Calculations on a surface O atom (bonded to Si; accepting an H bond from N, accepting an H bond from O; 0.1 Å above the adsorbate-free surface's top heavy atom) beside intact adsorbed HNMe2 on α-quartz SiO2(0001) with 9.7 geminal silanols per nm² (coverage 0.70 per nm²) with r2SCAN on r2SCAN+rVV10 geometries yield a ground-state partial charge on O from Bader analysis of -1.50 e and a Bader charge on O in the core-hole state, including the charge of the hole of -0.84 e.